r²SCAN+rVV10 predicts that Sb4S3 (R-3m) (ε_biax = -2% in the (0001) plane) has a strain perpendicular to the (0001) plane of 4.359 %.